Simulation summary

Task: estimate the HSE06 result for MoInSr2O6 [P21/c].
Answer: sizes of the largest moments within atomic spheres (Mo) 0.51 μB

Task: estimate the HSE06 result for Ag3OF2 [Pnma].
Answer: sizes of the largest moments within atomic spheres (O) 0.35 μB and sizes of the largest moments within atomic spheres (Ag) 0.35 μB

Task: estimate the HSE06 result for CrCa2F6 [P42/mnm].
Answer: sizes of the largest moments within atomic spheres (Cr) 3.19 μB

Q: What does HSE06 give for layered perovskite NiRb2F4?
A: The sizes of the largest moments within atomic spheres (Ni) is 1.75 μB.